Computed values

WC predicts that In substituting for Mg in MgVO3 (Cmcm) (1 in 6) (remark: doubtful) has a computed max. energy gap near E_F of 2.293 eV.
PET-MAD-S 1.6 (machine-learned potential) gives K4AgCl5 (I4) an atomic volume of 29.0 A^3/atom.
PBEsol predicts that magnesium telluride (MgTe) (Imm2) (under +0.5% of biaxial strain in the (110) plane) has an a-axis lattice constant of 4.533 Å, a unit cell dimension b of 4.577 Å and a lattice constant c of 6.473 Å.
r²SCAN+rVV10 gives YAuAgIn (F-43m) a ΔH_f of -0.62 eV atom⁻¹.
PBEsol gives a neutral Ta vacancy (next to 4 Al, 4 Ru and 4 Ta) in Ta3Ru2Al (P4/mmm) (24-atom cell, from the pure elements) an E_f of 2.19 eV.
HISS gives neutral antisite Ga on the Zn sublattice (site 3 of 3) in Sr2Zn4Ga3Ge (C222) (30-atom cell) a N(E) within ~0.4 eV of E_F of 0.279 states/eV per atom.
MS-PBEl predicts that Pb4SSe3 (Pmm2) has a computed max. energy gap near E_F of 0.392 eV and a computed electronic gap between occupied and empty levels of 0.392 eV.
r2SCAN predicts that Mg2Pd3Sn (P-3m1) has a ΔH_f of -0.70 eV atom⁻¹.
HSE06 gives Mg substituting for Al (site 5 of 7) in Al7As6Sb (Cm) (1 in 21) a computed max. energy gap near E_F of 1.507 eV and a computed electronic gap between occupied and empty levels of 0.000 eV.
EAM (force field) predicts that the (100) face of Mg4Zr5 (I4/mmm) (9.4 Å film) has an E_surf of 1.38 J/m².
PBEsol predicts that the (100) surface of HfCoSi (P4/nmm) (7.4 Å film) has an E_surf of 2.67 J/m².
HSE06 gives neutral antisite Al on the Mg sublattice in MgAl2GeN4 (I-42m) (40-atom cell) a computed max. energy gap near E_F of 4.523 eV and a computed electronic gap between occupied and empty levels of 0.000 eV.
PBEsol predicts that neutral antisite Ti on the Co sublattice (6-fold site) in dicobalt titanate (Co2TiO4) (Imma) (28-atom cell, from the pure elements) (remark: not the ground state) has an E_f of -5.74 eV.
HSE06 predicts that a neutral S self-interstitial in Cd6SSe2Te3 (Pmm2) (24-atom cell) has a computed max. energy gap near E_F of 1.532 eV and a computed electronic gap between occupied and empty levels of 1.532 eV.
HISS gives the (100) face of triiron aluminide (Fe3Al) (I4/mmm) (4.0 Å film) a largest on-site spin moment of 3.107 μ_B.
PET-OMat-S (machine-learned potential) gives Ge substituting for Sn in AuAgSn4 (C2/m) (1 in 16) (remark: doubtful) a substitution energy E_sub of 0.38 eV.
PBEsol gives a Zn-for-In substitution in Mg2Ag2In (P4/mbm) (1 in 6) (remark: doubtful) a substitution energy E_sub of 0.46 eV.
PET-OMAD-S (machine-learned potential) predicts that AgAuSn8 (C222) has a maximum zone-centre phonon frequency ω_max of the modelled cell of 146.8 cm^-1 and a formation energy referenced to the Ccce phases of AuSn4 and AgSn4 of 1.457 meV/atom.
vdW-DF2 predicts that P substituting for C (site 1 of 2) in Nb4AlC3 (P63/mmc) (16.7% P) has a N(E) within ~0.4 eV of E_F of 0.428 states/eV per atom.
r2SCAN predicts that a F-for-O substitution (4-fold site) in BaPr2CuO5 (P4/mbm) (1 in 20) (remark: doubtful: it includes the strain energy of another functional's geometry) has a substitution energy E_sub of -1.34 eV.
HISS+SOC gives the (010) face of Cs2Li3Br5 (C2/m) (6.5 Å film) an IP of 6.78 eV.
PET-MAD-S 1.6 (machine-learned potential) predicts that the (110) face of CuSnBiTe3 (P21/m) (7.7 Å film) has an E_surf of 0.22 J/m².
rev-vdW-DF2 gives FePtNi5 (R3m) a N(E) within ~0.4 eV of E_F of 1.345 states/eV per atom, an electron spin polarization in an energy window around E_F of -54.56 % and a largest on-site spin moment of 2.530 μ_B.
HISS predicts that the (001) face of Fe2Co3Ni4 (C2/m) (10.5 Å film) (remark: doubtful: it includes the strain energy of another functional's geometry) has an E_surf of 1.39 J/m².